Calculated properties

AuCu3-type lanthanum tristannide
functional: PBEsol, quasi-harmonic to first order
mean linear thermal expansivity at 300 K calculated with the PBEsol functional: 17.3 ×10⁻⁶ K⁻¹
average linear thermal expansion coefficient from 300 to 1000 K calculated with PBEsol: 17.6 ×10⁻⁶ K⁻¹
mode-averaged Grüneisen parameter at 300 K calculated with the PBEsol functional: 2.08
experiment: linear thermal expansion coefficient = 18.8 10⁻⁶/K (293 K)

orthorhombic copper germanium selenide
functional: r2SCAN+rVV10
theoretical density: 5.68 g/cm³
E_hull (compound itself excluded from the hull): 13 meV per atom
cohesive energy: 3.69 eV atom⁻¹
density of states at the Fermi level: 0.11 per eV per atom
experiment: density = 5.57 g/cm³

Na3BO3 in Cmc21
functional: r²SCAN
ε_s: 6.9

Li₂BaS₂ in No. 139
functional: an independent-particle absorption spectrum (r2SCAN+rVV10, shifted to HSE06's gap)
birefringence at 589 nm: 0.012
n at 589 nm: 2.23
calculated optical absorption edge minus bandgap: 0.33 eV

SrPt₂Ga in No. 166
functional: PBEsol
E_f: -0.74 eV atom⁻¹

lithium tetrafluoroaurate in No. 15
functional: HSE06
calculated band-gap energy: 4.34 eV

barium fluoroberyllate in No. 88
functional: DD-r2SCANH with spin-orbit coupling
calculated band-gap energy: 13.25 eV

cuprous bromide in No. 129
functional: HSE06
calculated band-gap energy: 2.61 eV
experiment: CuBr (F-43m): band gap = 2.94 eV (298 K)